DFT results

Within HSE06, hexagonal Ti3CuN2 (titanium copper nitride) (P63/mmc, No. 194) is found to have a formation energy of -1.24 eV/atom. CaSr3S4 (P4/mmm) was studied in SevenNet-l3i5 (machine-learned potential), where its formation energy equals -2.14 eV/atom.